Simulation summary

compound	space group	theory	energy relative to the P41212 structure [meV/atom]
fluorite-type silicon dioxide	#225	PET-OMAD-S (machine-learned potential)	1126